In3GaTe3Se, ultrathin sheet
functional: PBEsol+D3(BJ)
remark: doubtful
CBM depth below vacuum: 4.28 eV

Zr2TiSn2Se10 [P3m1, #156], Al substituting for Sn (AlSn) (site 1 of 2), 1 in 6
functional: r2SCAN+D3(BJ)
substitutional energy: -0.49 eV